Computed values

When the aqueous Si(GeH₃)(SiH₃)(OH)-GeH₃ + HF₂⁻ reaction (Si–Ge cleavage, SiGe cluster model) (3 extra explicit H2O, [etchant] = 1 M, associative pathway) is calculated with ωB97M-V/SMD//B3LYP-D4 (remark: this method missed its lab check), the Gibbs free energy of the reactant complex relative to the separated reactants at 25 °C is 17.8 kJ/mol, the ΔG‡(TS1) relative to separated reactants (Si–F formation + 2 H transfers, 25 °C) is 56.5 kJ/mol, the Gibbs free energy of the first intermediate (adduct) relative to the separated reactants at 25 °C is 35.8 kJ/mol, the G_rel of intermediate 2 after bond scission and attachment of a new group to the center (25 °C, reference: separated reactants) is 42.2 kJ/mol and the Gibbs free energy change from the separated reactants to the product complex at 25 °C is -80.8 kJ/mol.
We ran PBE0-D3(BJ)/SMD//B3LYP-D4 on the reaction of H₃O⁺(aq) with the InP model cluster In(OH)₂(H₂O)-PH₂ that hydrolyzes the In–P bond (microsolvated by 6 additional H2O, c(etchant) = 1 mol/L, bond hydrolysis) (remark: this method missed its lab check; includes the metal's uptake of water; the metal may hold too few waters) and found that its Gibbs free energy of the reactant complex relative to the separated reactants at 25 °C is -40.6 kJ/mol, its G_rel of the first TS (H transfer) at 25 °C, referenced to the free reactants is 26.8 kJ/mol, its free-energy change at 25 °C from the separated reactants to the intermediate with the bond unbroken and no new group besides water on the metal is -15.9 kJ/mol and its Gibbs free energy change from the separated reactants to the product complex at 25 °C is -13.9 kJ/mol.
When the aqueous cleavage of the Si-C bond of SiF₃-C₂H₅ (a cluster model of a low-k film, as made or after a plasma) by HF (3 extra explicit H2O, [etchant] = 1 M, associative pathway) is calculated with ωB97M-V/SMD//B3LYP-D4 (remark: this method missed its lab check), the Gibbs free energy of the reactant complex relative to the separated reactants at 25 °C is 30.8 kJ/mol, the free energy of TS1 (Si–F formation with H transfer) relative to the isolated reactants at 25 °C is 38.7 kJ/mol, the ΔG of the adduct intermediate with respect to the separate reactants at 25 °C is 25.0 kJ/mol, the Gibbs energy of the second transition state relative to the separated reactants (Si-O forms, Si-C breaks and 2 H transfers, 25 °C) is 136.5 kJ/mol and the Gibbs free energy change from the separated reactants to the product complex at 25 °C is -73.4 kJ/mol.
We ran ωB97M-V/C-PCM//B3LYP-D4 on the cleavage of the Al–N bond by H₃PO₄ in water for the Al(OH)₂(H₂O)-NHAl(OH)₂(H₂O) cluster model of AlN (3 additional explicit waters, etchant concentration 1 mol/L, via initial coordination of the entering group to the metal) (remark: this method missed its lab check; includes the metal's uptake of water; the metal may hold too few waters; forms with a further bridge, which can be much lower, were left out) and found that its Gibbs free energy of the reactant complex relative to the separated reactants at 25 °C is -32.2 kJ/mol, its Gibbs free energy of the first transition state (Al-O bond formation) relative to the separated reactants at 25 °C is -23.4 kJ/mol, its ΔG of the intermediate vs. separated reactants (bond intact, new ligand other than H2O on the metal, 25 °C) is -74.5 kJ/mol and its Gibbs free energy change from the separated reactants to the product complex at 25 °C is -120.5 kJ/mol.